| compound | symmetry | case | method | remark | result |
|---|---|---|---|---|---|
| monoclinic Fe2Ni3 intermetallic | C2/m, #12 | (100) facet, 3.6 Å thick film | DFT (PBEsol) | doubtful: the k-mesh, or the interpolation on it, may be too coarse | electronic DOS in a window of about ±0.2 eV centered on the Fermi energy 1.035 states/eV per atom; spin polarisation near the Fermi level -64.51 % |
| CaMgF4 | Cmmm | (010) surface, 7.1 Å film | PET-MAD-S 1.6 (machine-learned potential) | - | specific surface energy 0.56 J/m² |